DFT results

1. HfZrSe4, sheet: DFT (LDA) min. optical phonon freq. at Γ (imag. as negative) 24.34 1/cm